TiV$_2$ [Cmmm, No. 65] was studied in BEEF-vdW, where its calculated band gap equals 0.00 eV. Within LDA, CdSiN$_2$ [I-42d, No. 122] is found to have a volume of 11.4 Å³ per atom. TiVGe [I4/mmm] (+1% uniaxial strain along [100]) was studied in r2SCAN, where its lowest optical phonon at the zone centre (negative if imaginary) equals 132.8 cm⁻¹. Within WC, NbMo$_3$ [Fm-3m, No. 225] is found to have an elastic constant C44 of 89.48 GPa, a Poisson's ratio (Hill average) of 0.309, a longitudinal speed of sound in a polycrystal of 6.330 km/s, a transverse speed of sound in a polycrystal of 3.325 km/s and an elastic Debye temperature of 440.8 K. Within r2SCAN, Cu$_4$AlGaS$_6$ [Cm, No. 8] is found to have a density of states within about 0.4 eV of the Fermi level of 0.513 states/eV per atom. MnRhPtGa [F-43m, No. 216] was studied in r2SCAN-L, where its energy of formation equals -0.57 eV per atom. Mg$_3$Zn$_2$S$_5$ [R3m, No. 160] was studied in PBEsol, where its volume equals 21.2 Å³ per atom. Ti$_2$TaW$_3$ [Cmmm, No. 65] was studied in vdW-DF-C09, where its density of states within about 0.2 eV of the Fermi level equals 1.305 states/eV per atom. AlPSe$_4$ [I-4, No. 82] (same cell size and shape as AlPS$_4$) was studied in HSE06, where its calculated smallest direct gap equals 2.431 eV. wurtzite boron phosphide (-2% equibiaxial strain in (0001)) was studied in PBEsol on HSE06 bands + spin-orbit coupling (remark: doubtful), where its electron mobility at 300 K (mean over directions) equals 3602 cm²/(V s), its electron mobility at 300 K (in the strained plane, on average) equals 2905 cm²/(V s), its electron mobility at 300 K (normal to the strained plane) equals 4997 cm²/(V s), its hole mobility at 300 K (mean over directions) equals 1975 cm²/(V s) and its hole mobility at 300 K (in the strained plane, on average) equals 2159 cm²/(V s). Experimentally, unstrained BP (adamantine, F-43m) has a hole mobility of 500 cm²/(V s) (300 K, Hall mobility). Experimentally, unstrained BP (zincblende, F-43m) has an electron mobility of 40 cm²/(V s) (300 K, approximate). InGa2N3 [Imm2] (+2% biaxial strain in the (100) plane) was studied in PBEsol, where its volume equals 13.0 Å³ per atom. Within HSE03, Nd$_2$AuZnSi$_2$ [P-6m2, No. 187] (at a pressure of 4 GPa) (remark: doubtful: the run may have ended in a false, metastable or unconverged electronic or spin state) is found to have a largest spin moment on one atom of 3.503 μB.